Computed values

With DFT-LDA, we obtain for CoMoW<sub>2</sub> (Ama2) a density of states within about 0.4 eV of the Fermi energy of 1.226 states/eV per atom, a near-E<sub>F</sub> spin polarization of -5.05 % and a largest atomic spin magnetic moment of 0.412 μB.

Calculations on Ti3MoCuNi (I4/mmm) (-1% biaxial strain in the (110) plane) with r2SCAN meta-GGA yield a density of states within about 0.4 eV of the Fermi energy of 1.035 states/eV per atom, an E<sub>strained</sub> − E<sub>unstrained</sub> of 1.612 meV atom⁻¹ and an average in-plane stress (σ<sub>xx</sub> + σ<sub>yy</sub>)/2 (tensile > 0) of -1.834 GPa.

With HISS, we obtain for Au<sub>3</sub>GeLa<sub>4</sub> (Pmm2) a density of states within about 0.4 eV of the Fermi energy of 0.695 states/eV per atom.

Calculations on Zr2AlN (C2/m) with DFT-LDA yield a density of states within about 0.4 eV of the Fermi energy of 0.372 states/eV per atom.